1. PtCd4 (space group Im-3m), (211) surface: r²SCAN Ead (intact H2O, r2SCAN) -0.43 eV